Calculated properties

We ran r2SCAN+rVV10 on (NH4)2CoCl6 in I4/m, #87 and found that its formation energy is -0.73 eV per atom.
We ran r2SCAN+U on double perovskite Ca2CoOsO6 and found that its formation energy is -2.19 eV per atom.
We ran r2SCAN meta-GGA on Ni5PtZn2 in P-4m2, #115 and found that its formation energy is -0.18 eV per atom.
We ran r2SCAN+U on V2O3 in P-1 and found that its formation energy is -2.29 eV per atom. In the lab, V2O3 (hexagonal, R-3c) shows a formation enthalpy of -1218.8 kJ/mol, or -2.5264 eV/atom (298 K).
When Sr2ScOsO6 in Cmc21, #36 is calculated with r2SCAN meta-GGA, the formation energy is -2.77 eV per atom.
We ran DFT (PBE) on AlAsO4 in Cmmm, #65 and found that its formation energy is -1.91 eV per atom. Experimentally, AlAsO4 (P3121) has a formation enthalpy of -1431.1 kJ/mol (298.15 K).
When Li2PdGe2 in I41/amd, #141 is calculated with r2SCAN meta-GGA, the formation energy is -0.43 eV per atom.
We ran r2SCAN meta-GGA on HfP2S6 in Fdd2, #43 and found that its formation energy is -0.80 eV per atom.
We ran HSEsol on Rb2SnBr4Cl2 in I4/mmm, #139 and found that its formation energy is -1.43 eV per atom.
We ran r2SCAN meta-GGA on Ba2CrF6 in I4/mmm, #139 and found that its formation energy is -3.67 eV per atom.
When La2MnCo6 in I41/amd, #141 is calculated with DFT (PBE), the formation energy is 0.05 eV per atom.
When Hf2IrGe in Amm2, #38 is calculated with r2SCAN meta-GGA, the formation energy is -0.88 eV per atom.